At the AMSET without the carriers' screening of phonons (r2SCAN's bands fitted to HSE06's, with spin-orbit coupling) level, Te5Se (P2/c, #13) (temperature: 300, bands: hse06, carriers: holes, doping: 19) shows a Seebeck coefficient with 10¹⁹ holes per cm³ at 300 K by AMSET of 411 μV/K. According to AMSET without the carriers' screening of phonons (r2SCAN's bands fitted to HSE06's, with spin-orbit coupling), BaLaThAu3Bi4 (Cc, #9) (temperature: 300, bands: hse06, carriers: holes, doping: 19) has a Seebeck coefficient with 10¹⁹ holes per cm³ at 300 K by AMSET of 324 μV/K, a peak power factor with holes at 300 K by AMSET of 29.3 μW/(cm K²), a peak power factor with holes at 300 K by AMSET along the best axis of 32.4 μW/(cm K²), a ratio of the best axis's peak power factor with holes at 300 K by AMSET to the worst axis's at that doping of 1.3 and a peak figure of merit with holes at 300 K for an assumed lattice of 0.57.